LDA gives the v$_{O}^{×}$ defect (next to 2 Hf) in trigonal Ba$_{3}$Hf$_{2}$VO$_{9}$ [No. 164] (supercell of 30 atoms) (remark: doubtful) a density of states within about 0.4 eV of the Fermi level of 0.282 states/eV per atom.
PBEsol predicts that cubic Ti$_{3}$Te [No. 223] has a density of states within about 0.4 eV of the Fermi level of 1.346 states/eV per atom.
r²SCAN predicts that the Zn$_{Pd}$ defect in monoclinic Pd$_{2}$Cu$_{2}$Sn [No. 12] (1 of 12 replaced) has a density of states within about 0.4 eV of the Fermi level of 0.330 states/eV per atom.
HSEsol predicts that the Zn$_{Al}$ defect (12-fold site) in monoclinic ZrCu$_{4}$Al$_{8}$ [No. 12] (1 of 16 replaced) has a density of states within about 0.4 eV of the Fermi level of 0.255 states/eV per atom.
r²SCAN gives Ni substituting for Fe in L12 FePd3 [Pm-3m] (25% Ni) a density of states within about 0.4 eV of the Fermi level of 0.816 states/eV per atom, a spin polarisation near the Fermi level of -50.56 %, a net spin moment of the cell of 15.25 μB and a largest spin moment on one atom of 3.566 μB.
r²SCAN+SOC gives a neutral As-on-Sb antisite (site 1 of 3) in In3AlAsSb3 [P3m1] (32-atom cell) a density of states within about 0.4 eV of the Fermi level of 0.041 states/eV per atom.
r²SCAN gives the V$_{Te}^{×}$ defect (site 1 of 3) in rhombohedral Sn$_{4}$BiTe$_{5}$ [No. 166] (supercell of 30 atoms) a density of states within about 0.4 eV of the Fermi level of 0.260 states/eV per atom.
LDA gives the V$_{Pd}^{×}$ defect in orthorhombic lead palladium oxide [No. 74] (supercell of 32 atoms) a density of states within about 0.4 eV of the Fermi level of 0.351 states/eV per atom.